DFT results

* monoclinic AsS$_2$ (#12): rVV10 volume 23.2 Å³ per atom
* CuPt-type AgPd: DFT-HSE06 volume 16.2 Å³ per atom